Formula, Space group, Case, Theory, Remark, Result
hexagonal C1 Si1, "P6_3mc, No. 186", "one O atom replacing one Si atom at the (0001)-plane stacking fault SF(4,1), polytype 4H, Zhdanov indices listed towards the silicon face, defect charge 0, with respect to its h site in the unfaulted crystal", r2SCAN (VASP), not checked against measurements, "site energy at 0.3 Å from the fault center toward the cation face (cubic stacking) 0.007 eV; E_site (cubic stacking, 2.2 Å from the fault midplane toward the anion face) 0.013 eV; relative energy of the site with local hexagonal stacking 2.8 Å from the fault midplane on the cation-face side -0.011 eV; E_site (cubic stacking, 4.7 Å from the fault midplane toward the anion face) 0.017 eV; E_site (cubic stacking, 9.8 Å from the fault midplane toward the anion face) 0.034 eV"
cubic Ge, "Fd-3m, No. 227", "B_Ge at the ESF on the (111) plane, q = 0, incl. its charge carrier as under heavy doping, this site minus the bulk site", HSE06 on r2SCAN geometries (VASP), not checked against measurements; the cell has little or no gap, "site energy ΔE in a cubic (ABC) stacking environment, 1.2 Å from the central plane of the planar defect -0.006 eV; site energy at 2.0 Å from the fault center (hexagonal stacking) 0.037 eV"
Si, Fd-3m, "Ge on Si's site at the intrinsic stacking fault on (111), charge 0, relative to its site in the bulk", HSE06 on r2SCAN geometries (VASP), not checked against measurements, site energy at 0.4 Å from the fault center (hexagonal stacking) -0.010 eV; site energy at 2.8 Å from the fault center (hexagonal stacking) -0.012 eV
cubic As1 Ga1, "F-43m, No. 216", "Y_Ga at the (111) intrinsic stacking fault, q = 0, with respect to the same defect in the bulk", HSE06 on r2SCAN geometries (VASP), not checked against measurements, "relative energy of the site with local hexagonal stacking 0.4 Å from the fault midplane on the cation-face side -0.180 eV; segregation energy E_seg (negative if favourable) in locally hexagonal stacking, 2.9 Å from the fault centre on the anion-face side -0.074 eV"